Crystal, Symmetry, Case, Method, Remark, Isotropic ⁷³Ge hyperfine constant [MHz], ⁷³Ge axial hyperfine parameter b (defined by A∥ = a + 2b) [MHz]
zinc-blende SiGe, F-43m, "interstitial Ge, an ordered alloy, charge +1, spin 1/2, about Cs symmetry, nucleus: Ge with 4 Ge at 2.44 to 2.60 Å and 1 Si at 2.47 Å, part of the defect, 2.47 Å from the atom with the most spin", PBEsol on HSE06 geometries, this charge is never the stable one; the isotropic part lacks core polarization, -33.8, -1.36